Simulation summary

According to HSE06@PBE, MgPbSSe [R3m] (+2.4% uniaxial strain along [0001]) has a calculated lowest direct bandgap of 1.850 eV.
According to r²SCAN, Au6Al [R-3] (at 10 GPa) has an a of 11.75 Å, a c of 2.865 Å, a mass per unit volume of 17.59 g/cc, a ⟨d$_{NN}$⟩ of 2.595 Å, a shortest Au nearest-neighbour distance of 2.595 Å and a distance from gold to the furthest atom in its first coordination sphere of 2.926 Å.